Calculated properties

compound; symmetry; case; method; remark; result
silanol-terminated SiO2 (α-cristobalite, (101) face) with 4.9 single ≡Si–OH sites per nm²; -; "C atom (in C2H5S; bonded to 3 H and C) of the adsorbed product of the step OH* + EtSH → SEt* + H2O, at a coverage of 0.61/nm²"; r²SCAN ΔSCF on r²SCAN+rVV10 geometries; "not checked against measurements; the product may have lower forms"; "C 1s core-level shift vs. C bonded to 3 H and C in gaseous EtSH -0.48 eV; initial-state part of the C 1s shift (relative to C bonded to 3 H and C in gaseous EtSH) 0.35 eV; final-state (screening) part of the C 1s shift (relative to C bonded to 3 H and C in gaseous EtSH) -0.83 eV"
bare TiN(100); -; C atom (bonded to 3 H and S) of intact adsorbed MeSO3H, coverage 0.86 per nm²; RPBE ΔSCF on r²SCAN+rVV10 geometries; "not checked against measurements; at best metastable, as a reacted form is lower"; core-level C 1s binding-energy shift (relative to C bonded to 3 H and S in gaseous MeSO3H, after adding the adsorbate-free surface's work function) -2.14 eV
SiO2 on the polar faces of 4H-SiC (model 3); -; "added C atom (bonded to 1 O at 1.36 Å, 1 C at 1.45 Å and 1 Si at 1.95 Å; 0.4 Å into the amorphous SiO2 from the interface at the C face (000-1) of 4H-SiC) at interstitial C (charge -1; spin moment 1 μB; 0.4 Å into the amorphous SiO2 from the interface at the C face (000-1) of 4H-SiC) in a stack"; PBEsol ΔSCF on HSE06 geometries; "atoms' shifts narrowly missed their lab check; one small model of the interface; the mean of any spin-split line; a lower structure may be missing; includes this model's interface dipole"; ΔBE(C 1s) vs. the interior average of defect-free 4H-SiC 1.40 eV
clean RuAl(110); -; "C atom (in C2H5; bonded to 3 H and C, and to Ru of the surface; one of 2 alike) of reacted GaEt3 (split into C2H5Ga (on Al and Ru) and 2 × C2H5 (on Ru)), at a coverage of 1.00/nm²"; PBEsol ΔSCF on r²SCAN+rVV10 geometries; "not checked against measurements; other products may be lower"; C 1s core-level shift vs. C bonded to 3 H and C in gaseous TEGa (adsorbate-free surface work function added) -0.27 eV
monoclinic HfO2(-111) hydroxylated to 2.3 bridged and 2.3 terminal OH groups/nm²; -; "C atom (in C9H17HfN2O3; bonded to 2 H, N and O) of the adsorbed product of the step O-Hf(C5H5)(NMe2)2* + O3 → O-Hf(C5H5)(NMe2)(NMeCH2-OOOH)* (earlier: HfCp(NMe2)3 binds at O-H and loses NMe2 as HNMe2), at a coverage of 0.76/nm²"; r²SCAN ΔSCF on r²SCAN+rVV10 geometries; "not checked against measurements; the product may have lower forms"; "C 1s binding energy shift vs. C bound to 3 H and N in HfCp(NMe2)3 vapor 1.31 eV; C 1s core-electron binding-energy shift excluding final-state screening, relative to C coordinated by 3 H and N in gas-phase HfCp(NMe₂)₃ 2.53 eV; C 1s binding energy shift due to final-state effects (reference: C attached to 3 H and one N in an isolated CpHf(NMe2)3 molecule) -1.22 eV"
adsorbate-free W (110) facet; -; "C atom (in CH3; bonded to 3 H, and to 3 W of the surface) of reacted Pt(MeCp)Me3 (split into C8H13Pt (on W) and CH3 (on W)), at a coverage of 0.88/nm²"; r²SCAN ΔSCF on r²SCAN+rVV10 geometries; "not checked against measurements; other products may be lower"; "C 1s binding energy plus the adsorbate-free surface's work function, minus the 1s binding energy of C bonded to 3 H and Pt in gas-phase Pt(MeCp)Me3 -0.26 eV; initial-state part of the C 1s shift (relative to C bonded to 3 H and Pt in gaseous Pt(MeCp)Me3, after adding the adsorbate-free surface's work function) 2.21 eV; final-state (screening) part of the C 1s shift (relative to C bonded to 3 H and Pt in gaseous Pt(MeCp)Me3, after adding the adsorbate-free surface's work function) -2.47 eV"
adsorbate-free Ru (0001) facet; -; C atom (bonded to H, O and C, and to Ru of the surface) of intact adsorbed benzaldehyde, at a coverage of 0.99/nm²; PBEsol ΔSCF on r²SCAN+rVV10 geometries; not checked against measurements; core-level C 1s binding-energy shift (relative to C bonded to H, O and C in gaseous benzaldehyde, after adding the adsorbate-free surface's work function) -2.65 eV
clean NiAl(110); -; C atom (bonded to 2 H and 2 C) of intact adsorbed CpH, at a coverage of 1.08/nm²; RPBE ΔSCF on r²SCAN+rVV10 geometries; not checked against measurements; core-level C 1s binding-energy shift (relative to C bonded to 2 H and 2 C in gaseous CpH, after adding the adsorbate-free surface's work function) -1.40 eV
hydroxylated α-Al2O3(0001) slab carrying 15.3 bridging OH groups per square nanometer of surface; -; C atom (bonded to H, O and 2 C) of intact adsorbed AlMe2(OiPr), at a coverage of 0.73/nm²; PBEsol ΔSCF on r²SCAN+rVV10 geometries; not checked against measurements; chemical shift of the C 1s binding energy against C with H, O and 2 C neighbours in a free dimethylaluminium isopropoxide (DMAI) molecule -1.37 eV
adsorbate-free Ir (111) facet; -; "C atom (in CH3; bonded to 3 H, and to Ir of the surface) of the adsorbed product of the step Pt(MeCp)Me3 → Pt(MeCp)Me2* + Me*, at a coverage of 0.98/nm²"; RPBE ΔSCF on r²SCAN+rVV10 geometries; "not checked against measurements; the product may have lower forms"; core-level C 1s binding-energy shift (relative to C bonded to 3 H and C in gaseous Pt(MeCp)Me3, after adding the adsorbate-free surface's work function) -2.45 eV
hydroxylated (-111) surface of monoclinic ZrO2 with 4.5 bridging OH groups per nm²; -; "C atom (in C3H9Si; bonded to 3 H and Si; one of 3 alike) of reacted SiMe3Cl (split into C3H9Si (on O) and Cl (on Zr)), at a coverage of 0.75/nm²"; r²SCAN ΔSCF on r²SCAN+rVV10 geometries; "not checked against measurements; other products may be lower"; "C 1s binding energy shift relative to C bonded to 3 H and one Si in gas-phase SiMe3Cl -1.04 eV; initial-state part of the C 1s shift (relative to C bonded to 3 H and Si in gaseous SiMe3Cl) 0.14 eV; final-state (screening) part of the C 1s shift (relative to C bonded to 3 H and Si in gaseous SiMe3Cl) -1.18 eV"
bare Cu(111); -; C atom (bonded to H and 2 O) of intact adsorbed HCOOH, coverage 1.14 per nm²; RPBE ΔSCF on r²SCAN+rVV10 geometries; not checked against measurements; vacuum-referenced C 1s BE shift (WF of the adsorbate-free surface added) from C coordinated to H and 2 O in HCOOH vapor -3.38 eV
bare (001) surface of C54-TiSi2; -; "C atom (bonded to 3 H and Si; one of 3 alike) of intact adsorbed SiMe3Cl, at a coverage of 0.64/nm²"; PBEsol ΔSCF on r²SCAN+rVV10 geometries; "not checked against measurements; the thin slab distorts; the surface is metastable, as it has a lower form; at best metastable, as a reacted form is lower; a charge-transfer final state, so the main line may lie higher"; C 1s core-electron binding energy shift (ΔCEBE) from C attached to 3 H and one Si in an isolated Si(CH3)3Cl molecule after adding the work function of the surface without adsorbate -0.48 eV
bare Si(100) p(2×2) surface with tilted dimers; -; "C atom (in CH3; bonded to 3 H, and to Si of the surface) of reacted AlMe2(OiPr) (split into C4H10AlO (on Si) and CH3 (on Si)), at a coverage of 0.85/nm²"; r²SCAN ΔSCF on r²SCAN+rVV10 geometries; "not checked against measurements; other products may be lower"; "C 1s binding energy shift relative to C bonded to 3 H and Al in gas-phase AlMe2(OiPr) -0.58 eV; initial-state part of the C 1s shift (relative to C bonded to 3 H and Al in gaseous AlMe2(OiPr)) 1.44 eV; final-state (screening) part of the C 1s shift (relative to C bonded to 3 H and Al in gaseous AlMe2(OiPr)) -2.02 eV"
β-Si3N4; P63/m; C on Si's site next to a vacancy of N, charge +1, on the N site with 3 Si at 1.73 Å, atom: C with 3 N at 1.38 to 1.40 Å, part of the defect; r²SCAN ΔSCF; "such values missed their lab check; less sure, as charge may have moved towards the hole"; "C 1s binding energy minus that of carbon substituting for silicon in charge state 0 -0.02 eV; final-state contribution to the C 1s core-level shift relative to C on the Si site in charge state 0 -0.18 eV"
hydroxylated anatase TiO2(001), with 4.7 terminal OH per nm²; -; "C atom (in C2H5S; bonded to 2 H, C and S) of the adsorbed product of the step OH* + EtSH → SEt* + H2O, coverage 0.78 per nm²"; r²SCAN ΔSCF on r²SCAN+rVV10 geometries; "not checked against measurements; the real surface's full reconstruction is left out; the product may have lower forms"; "core-level C 1s binding-energy shift (relative to C bonded to 2 H, C and S in gaseous EtSH) -1.17 eV; initial-state part of the C 1s shift (relative to C bonded to 2 H, C and S in gaseous EtSH) 0.42 eV; final-state (screening) part of the C 1s shift (relative to C bonded to 2 H, C and S in gaseous EtSH) -1.59 eV"
clean (010)-oriented NiSi surface (Pnma convention, b shorter than a and c); -; "C atom (in C4H10AlO; bonded to 3 H and C; one of 2 alike) of reacted AlMe2(OiPr) (split into C4H10AlO (on Ni and Si) and CH3 (on Si)), at a coverage of 0.44/nm²"; PBEsol ΔSCF on r²SCAN+rVV10 geometries; "not checked against measurements; the thin slab distorts; the surface is metastable, as it has a lower form; other products may be lower"; core-level C 1s binding-energy shift (relative to C bonded to 3 H and C in gaseous AlMe2(OiPr), after adding the adsorbate-free surface's work function) -0.66 eV
adsorbate-free Rh (111) facet; -; C atom (bonded to 3 F and C) of intact adsorbed CF3COOH, at a coverage of 1.01/nm²; r²SCAN ΔSCF on r²SCAN+rVV10 geometries; not checked against measurements; "C 1s binding energy shift with respect to C bound to 3 F and another C in gaseous CF3COOH (adsorbate-free surface's work function added) -2.96 eV; initial-state contribution to the C 1s core-level shift relative to C bonded to 3 F and C in gas-phase CF3COOH (work function of the adsorbate-free surface added) -0.43 eV; core-hole screening contribution to the C 1s XPS shift from C coordinated to 3 F and C in CF3COOH vapor with the pre-adsorption surface work function added -2.53 eV"
bare Mo(110); -; C atom (bonded to O and 2 C, and to Mo of the surface) of intact adsorbed acetone, coverage 0.89 per nm²; r²SCAN ΔSCF on r²SCAN+rVV10 geometries; not checked against measurements; "core-level C 1s binding-energy shift (relative to C bonded to O and 2 C in gaseous acetone, after adding the adsorbate-free surface's work function) -3.96 eV; initial-state part of the C 1s shift (relative to C bonded to O and 2 C in gaseous acetone, after adding the adsorbate-free surface's work function) -0.03 eV; final-state (screening) part of the C 1s shift (relative to C bonded to O and 2 C in gaseous acetone, after adding the adsorbate-free surface's work function) -3.93 eV"
bare CoSi2(111), ending in a Si-Co-Si trilayer; -; C atom (bonded to 2 O and C) of intact adsorbed EtCOOH, coverage 0.91 per nm²; PBEsol ΔSCF on r²SCAN+rVV10 geometries; "not checked against measurements; at best metastable, as a reacted form is lower"; C 1s CLS (reference: C bonded to 2 O and C in gas-phase C2H5CO2H, work function φ of the adsorbate-free surface added) -2.11 eV
diamond (carbon); -; point defect Se_C, charge +2, atom: C with 3 C at 1.52 Å and 1 Se at 1.78 Å, 1.8 Å from the defect; r²SCAN ΔSCF; such values missed their lab check; "ΔBE(C 1s) vs. defect-free bulk 2.61 eV; initial-state term of ΔE_B(C 1s) (defective minus perfect crystal) 2.79 eV; final-state contribution to the C 1s core-level shift relative to the perfect crystal -0.18 eV"